- Sn3Ge2C9 (space group R3m): rev-vdW-DF2 volume 12.0 Å³/atom